DFT results

Compound, Case, Theory, Remark, ³¹P Fermi contact hyperfine constant [MHz], b(³¹P) (A∥ = a + 2b) [MHz]
gallium phosphide, "phosphorus monovacancy (VP), charge -2, spin 1/2, about C2 symmetry, nucleus: P with 4 Ga at 2.34 to 2.41 Å, 2.41 Å from the atom with the most spin, mean of 2 alike", HSE06, this charge is never the stable one; the isotropic part lacks core polarization, 85.6, 10.1